Computed values

## near-interface Si dangling bond backed by three C, SiO2 on the polar faces of 4H-SiC, model 3, 0.6 Å into the 4H-SiC from interface 1, the Si face, (0001), of 4H-SiC against SiO2, total charge 0, reaction: Si• + HF → Si-F + H
RPBE + transition-state theory with a kT/h prefactor results
remark: one path at one site in one model; the released atom ends up bonded, not free; not checked against measurements
log10 of the zero-point-corrected forward rate per second (at 125 °C): 1.1
log10 of the zero-point-corrected forward rate per second (at 400 °C): 6.2
log10 of the zero-point-corrected reverse rate per second (at 125 °C): -27.6
log10 of the zero-point-corrected reverse rate per second (at 400 °C): -10.8

## a Si dangling bond (backed by one Ge, one O and one Si) near the interface of HfO2/SiO2 on Si0.5Ge0.5(001) strained to Si, 0.7 Å into the Si0.5Ge0.5 from interface 1, the upper (001) face of Si0.5Ge0.5 against SiO2, total charge +1, reaction: Si-H + H on an anion → bare Si + H2
HSE06 + transition-state theory with a kT/h prefactor results
remark: one path at one site in one model; this method missed its lab check
log10 of the zero-point-corrected forward rate per second (at 125 °C): 10.9
log10 of the zero-point-corrected forward rate per second (at 400 °C): 11.9
log10 of the zero-point-corrected reverse rate per second (at 125 °C): 9.3
log10 of the zero-point-corrected reverse rate per second (at 400 °C): 11.0

## SiO2 on pseudomorphic Si0.5Ge0.5(001) with the in-plane lattice constant of Si, Si dangling bond (backed by two Si and one Ge, a model of the Pb1 centre) near the interface, 1.0 Å into the Si0.5Ge0.5 from interface 1, total charge 0, reaction: Si• + H2O → Si-OH + H
RPBE + transition-state theory with a kT/h prefactor results
remark: one path at one site in one model; the released atom ends up bonded, not free; an end point may not be fully relaxed; not checked against measurements
log10 of the zero-point-corrected forward rate per second (at 125 °C): -7.7
log10 of the zero-point-corrected forward rate per second (at 400 °C): 0.9

## an O vacancy near the interface of SiO2 on Si0.75Ge0.25(001) strained to Si, 0.9 Å into the Si0.75Ge0.25 from interface 1, total charge 0, reaction: Si-Si + HCl → Si-Cl + H-Si
HISS + transition-state theory with a kT/h prefactor results
remark: one path at one site in one model; more than one step, with one saddle converged; not checked against measurements
log10 of the zero-point-corrected forward rate per second (at 125 °C): 4.7
log10 of the zero-point-corrected forward rate per second (at 400 °C): 8.3
log10 of the zero-point-corrected reverse rate per second (at 125 °C): -11.1
log10 of the zero-point-corrected reverse rate per second (at 400 °C): -1.0

## Si dangling bond back-bonded to two Si and one O near the HfO2/Si(001) interface, 0.4 Å into the Si from interface 1, the upper (001) face of Si against HfO2, total charge 0, reaction: Si-H + H′2 → Si-H′ + HH′
r2SCAN+rVV10 + transition-state theory with a kT/h prefactor results
remark: one path at one site in one model; the same calculation in HSE06 missed its lab check
log10 of the zero-point-corrected forward rate per second (at 125 °C): -12.6
log10 of the zero-point-corrected forward rate per second (at 400 °C): -1.9

## interface model 3 of SiO2 on Si(001), Si dangling bond (backed by three Si, a model of the Pb1 centre) near the interface, 1.0 Å into the Si from interface 1, total charge -1, reaction: Si-H → H in one of that atom's back bonds
r2SCAN + transition-state theory with a kT/h prefactor results
remark: one path at one site in one model; a carrier stays in the bands, so the reacting atoms have another charge; the same calculation in HSE06 missed its lab check
log10 of the zero-point-corrected forward rate per second (at 125 °C): -11.2
log10 of the zero-point-corrected forward rate per second (at 400 °C): -1.1

## As DB (AsGaIn back-bonded) near Al2O3/In0.5Ga0.5As(001) with As termination, 1.3 Å into the In0.5Ga0.5As from interface 1, the upper As-terminated (001) face of In0.5Ga0.5As against Al2O3, total charge 0, reaction: As-H → bare As + H on a nearby anion
HSE06 + transition-state theory with a kT/h prefactor results
remark: one path at one site in one model; not checked against measurements
log10 of the zero-point-corrected forward rate per second (at 125 °C): -9.9
log10 of the zero-point-corrected forward rate per second (at 400 °C): -0.4

## regular Si-O bond near the interface of SiO2-covered polar Al0.25Ga0.75N faces, 1.4 Å into the amorphous SiO2 from interface 2, the N face, (000-1), of Al0.25Ga0.75N against SiO2, total charge 0, reaction: Si-O + H2 → Si-H + H-O
HSE06 + transition-state theory with a kT/h prefactor results
remark: one path at one site in one model; the bonds that change differ from those named; the reactants have a lower arrangement; not checked against measurements
log10 of the zero-point-corrected forward rate per second (at 125 °C): -24.7
log10 of the zero-point-corrected forward rate per second (at 400 °C): -9.1

## near-interface O vacancy in GeO2/Ge(001), 1.9 Å into the amorphous GeO2 from interface 1, total charge +1, reaction: Ge-H-Ge → Ge-Ge + H on a nearby anion
HISS + transition-state theory with a kT/h prefactor results
remark: one path at one site in one model; not checked against measurements
log10 of the zero-point-corrected forward rate per second (at 125 °C): -8.0
log10 of the zero-point-corrected forward rate per second (at 400 °C): 0.8

## an O vacancy near the interface of amorphous Al2O3 on amorphous SiO2, 0.9 Å into the amorphous SiO2 from interface 1, total charge +1, reaction: Si-H-Si → Si-Si + H on a nearby anion
r2SCAN + transition-state theory with a kT/h prefactor results
remark: one path at one site in one model; not checked against measurements
log10 of the zero-point-corrected forward rate per second (at 125 °C): -1.6
log10 of the zero-point-corrected forward rate per second (at 400 °C): 4.5
log10 of the zero-point-corrected reverse rate per second (at 125 °C): 1.8
log10 of the zero-point-corrected reverse rate per second (at 400 °C): 6.5

## a regular Si-O bond near the interface of SiO2 on GaN(1-100), 1.3 Å into the amorphous SiO2 from interface 1, total charge 0, reaction: Si-O + H2O → Si-OH + H-O
HISS + transition-state theory with a kT/h prefactor results
remark: one path at one site in one model; the bonds that change differ from those named; may include a change elsewhere in the stack; not checked against measurements
log10 of the zero-point-corrected forward rate per second (at 125 °C): -14.6
log10 of the zero-point-corrected forward rate per second (at 400 °C): -3.1
log10 of the zero-point-corrected reverse rate per second (at 125 °C): -22.7
log10 of the zero-point-corrected reverse rate per second (at 400 °C): -7.9

## O-vacancy defect near the interface of an amorphous La2O3 film on amorphous SiO2, 1.2 Å into the amorphous SiO2 from interface 1, total charge 0, reaction: Si-Si + H2O → Si-OH + H-Si
r2SCAN+rVV10 + transition-state theory with a kT/h prefactor results
remark: one path at one site in one model; a route with other bond changes is lower; the reactants have a lower arrangement; not checked against measurements
log10 of the zero-point-corrected forward rate per second (at 125 °C): -5.7
log10 of the zero-point-corrected forward rate per second (at 400 °C): 2.1

## O vacancy in the near-interface region of amorphous SiO2 on a single MoS2 layer, 3.2 Å into the amorphous SiO2 from interface 1, total charge +1, reaction: Si-H-Si → Si-Si + H on a nearby anion
HSE06+D3(BJ) + transition-state theory with a kT/h prefactor results
remark: one path at one site in one model; not checked against measurements
log10 of the zero-point-corrected forward rate per second (at 125 °C): -14.4
log10 of the zero-point-corrected forward rate per second (at 400 °C): -3.0

## As dangling bond with three Ga back bonds close to the interface of HfO2 on (110) GaAs, 1.2 Å into the GaAs from interface 2, the lower (110) face of GaAs against HfO2, total charge 0, reaction: As-H → bare As + H in a nearby bond
r2SCAN + transition-state theory with a kT/h prefactor results
remark: one path at one site in one model; the bonds that change differ from those named; not checked against measurements
log10 of the zero-point-corrected forward rate per second (at 125 °C): -3.1
log10 of the zero-point-corrected forward rate per second (at 400 °C): 3.7
log10 of the zero-point-corrected reverse rate per second (at 125 °C): -3.2
log10 of the zero-point-corrected reverse rate per second (at 400 °C): 3.6

## normal As–As bond in the vicinity of the GaAs(001)/Al2O3 interface (GaAs with As termination), 1.5 Å into the GaAs from interface 2, the lower As-terminated (001) face of GaAs against Al2O3, total charge 0, reaction: among the atoms of As-As + H2, a step that breaks As-As, As-H, As-H, O-Al and Al-H and forms As-H, As-H and As-H
HSE06 + transition-state theory with a kT/h prefactor results
remark: one path at one site in one model; a more direct path may be much lower; an end point may not be fully relaxed; more than one step, with one saddle converged; r2SCAN's zero-point terms may not suit the hybrids; not checked against measurements
log10 of the zero-point-corrected forward rate per second (at 125 °C): 1.1
log10 of the zero-point-corrected forward rate per second (at 400 °C): 6.1
log10 of the zero-point-corrected reverse rate per second (at 125 °C): -2.7
log10 of the zero-point-corrected reverse rate per second (at 400 °C): 3.9

## a Si dangling bond (backed by three N) near the interface of Si3N4 on the polar faces of Al0.25Ga0.75N, 1.0 Å into the amorphous Si3N4 from interface 2, the N face, (000-1), of Al0.25Ga0.75N against Si3N4, total charge 0, reaction: Si-H + HF → Si-F + H2
r2SCAN+rVV10 + transition-state theory with a kT/h prefactor results
remark: one path at one site in one model; not checked against measurements
log10 of the zero-point-corrected forward rate per second (at 125 °C): -9.9
log10 of the zero-point-corrected forward rate per second (at 400 °C): -0.3
log10 of the zero-point-corrected reverse rate per second (at 125 °C): -8.7
log10 of the zero-point-corrected reverse rate per second (at 400 °C): 0.3

## trivalent Si center back-bonded to two N atoms and one O atom near the Si(001)/Si4O5N2 interface, 1.9 Å into the amorphous Si4O5N2 from interface 1, total charge 0, reaction: Si-H + H2S → Si-SH + H2
HSE06 + transition-state theory with a kT/h prefactor results
remark: one path at one site in one model; an end point may not be fully relaxed; not checked against measurements
log10 of the zero-point-corrected forward rate per second (at 125 °C): -15.0
log10 of the zero-point-corrected forward rate per second (at 400 °C): -3.4

## near-interfacial oxygen vacancy in the Al2SiO5/GaN(0001) system, 2.4 Å into the amorphous Al2SiO5 from interface 1, the Ga face, (0001), of GaN against Al2SiO5, total charge +1, reaction: among the atoms of Si-H-Si, a step that breaks O-Al, O-Si, O-Al and Si-H and forms O-H, Al-O and Si-Si
r2SCAN + transition-state theory with a kT/h prefactor results
remark: one path at one site in one model; a more direct path may be much lower; not checked against measurements
log10 of the zero-point-corrected forward rate per second (at 125 °C): -21.2
log10 of the zero-point-corrected forward rate per second (at 400 °C): -7.0

## near-interface Ge dangling-bond defect backed by one Ge and two Si at SiO2 on relaxed Si0.25Ge0.75(001), 0.9 Å into the Si0.25Ge0.75 from interface 1, total charge 0, reaction: Ge-H + H′2 → Ge-H′ + HH′
r2SCAN + transition-state theory with a kT/h prefactor results
remark: one path at one site in one model; the same calculation in HSE06 missed its lab check
log10 of the zero-point-corrected forward rate per second (at 125 °C): -24.4
log10 of the zero-point-corrected forward rate per second (at 400 °C): -8.9

## O vacancy in the near-interface region of amorphous Al2O3 on a single MoS2 layer, 6.2 Å into the amorphous Al2O3 from interface 1, total charge +1, reaction: H in the O vacancy → the vacancy + H on a nearby anion
r2SCAN+rVV10 + transition-state theory with a kT/h prefactor results
remark: one path at one site in one model; not checked against measurements
log10 of the zero-point-corrected forward rate per second (at 125 °C): -25.2
log10 of the zero-point-corrected forward rate per second (at 400 °C): -9.4
log10 of the zero-point-corrected reverse rate per second (at 125 °C): 5.3
log10 of the zero-point-corrected reverse rate per second (at 400 °C): 8.6

## near-interface O dangling bond bonded to two Hf for a-HfO2 on 1L-MoS2, 1.5 Å into the amorphous HfO2 from interface 2, total charge 0, reaction: O-H + H′2 → O-H′ + HH′
HSE06+D3(BJ) + transition-state theory with a kT/h prefactor results
remark: one path at one site in one model; may include a change elsewhere in the stack; not checked against measurements
log10 of the zero-point-corrected forward rate per second (at 125 °C): -10.3
log10 of the zero-point-corrected forward rate per second (at 400 °C): -0.6
log10 of the zero-point-corrected reverse rate per second (at 125 °C): -6.7
log10 of the zero-point-corrected reverse rate per second (at 400 °C): 1.5

## near-interface oxygen vacancy in the a-Al2O3/SnO(001) stack, 6.0 Å into the amorphous Al2O3 from interface 1, total charge 0, reaction: the O vacancy + H2 → 2 H on its cations
HSE06+D3(BJ) + transition-state theory with a kT/h prefactor results
remark: one path at one site in one model; not checked against measurements
log10 of the zero-point-corrected forward rate per second (at 125 °C): 6.7
log10 of the zero-point-corrected forward rate per second (at 400 °C): 9.5
log10 of the zero-point-corrected reverse rate per second (at 125 °C): -11.8
log10 of the zero-point-corrected reverse rate per second (at 400 °C): -1.5

## an O vacancy near the interface of amorphous HfO2 on amorphous SiO2 (model 2), 1.2 Å into the amorphous SiO2 from interface 1, total charge 0, reaction: Si-Si + HF → Si-F + H-Si
HSE06 + transition-state theory with a kT/h prefactor results
remark: one path at one site in one model; an end point may not be fully relaxed; may include a change elsewhere in the stack; the reactants have a lower arrangement; not checked against measurements
log10 of the zero-point-corrected forward rate per second (at 125 °C): -6.8
log10 of the zero-point-corrected forward rate per second (at 400 °C): 1.5

## an O vacancy near the interface of amorphous SiO2 on β-Ga2O3(-201), 1.5 Å into the amorphous SiO2 from interface 1, total charge +1, reaction: among the atoms of Si-H-Si, a step that breaks Ga-O, O-Si and Si-H and forms Ga-O, Ga-O and O-H
HSE06 + transition-state theory with a kT/h prefactor results
remark: one path at one site in one model; a more direct path may be much lower; may include a change elsewhere in the stack; not checked against measurements
log10 of the zero-point-corrected forward rate per second (at 125 °C): -24.3
log10 of the zero-point-corrected forward rate per second (at 400 °C): -8.9
log10 of the zero-point-corrected reverse rate per second (at 125 °C): -5.6
log10 of the zero-point-corrected reverse rate per second (at 400 °C): 2.2